DFT results

## Sc4PAsBi2 (Imma), C2/m order with 46% unlike pairs
PET-MAD-S 1.6 (machine-learned potential) results
atomic volume: 23 Å^3/atom